DFT results

We ran r2SCAN meta-GGA on ScZr3Sn2 (P-4m2) and found that its density of electronic states g(E) within roughly 0.4 eV on either side of the Fermi level is 0.808 states/eV per atom.

When the (110) surface of CsCl-type CsH (Pm-3m) (10.5 Å film) is calculated with HSE06 hybrid DFT (remark: doubtful: the cell, or its vacuum, may be too small for this result), the EA is 0.7 eV.

We ran r2SCAN meta-GGA on the (100) facet of YMoO3 (Pnma) (t_film = 5.9 Å) (remark: not the ground state; doubtful: the cell's symmetry or starting geometry may have kept it from a lower structure) and found that its calculated band gap E_g is 0.5 eV.

We ran HSE06 hybrid DFT on the Bi_In defect in InGaZnO4 (R3m) (on 1 of 4 sublattice sites) and found that its substitution energy is 2.1 eV.

When the (10-10) surface of Pt5Ni (P-62m) (16.3 Å film) is calculated with HISS, the calculated band gap E_g is 0.0 eV.

We ran r²SCAN+D3(BJ) on a 2D form of TaWS4 (Pmmn) (1L nanosheet) and found that its mean NN distance is 2.422 Å, its thickness between the outermost atoms is 3.117 Å, its unit-cell edge length a is 3.258 Å and its lattice constant b is 5.656 Å.

When Mg2Hg5Te7 (Cm) is calculated with HSE06 hybrid DFT, the calculated width of the largest electronic gap close to E_F is 0.355 eV and the calculated E_LUMO − E_HOMO is 0.355 eV.

We ran LDA+SOC on the (010) facet of URuB4 (Cmmm) (t_film = 9.3 Å) and found that its density of electronic states g(E) within roughly 0.2 eV on either side of the Fermi level is 1.076 states/eV per atom.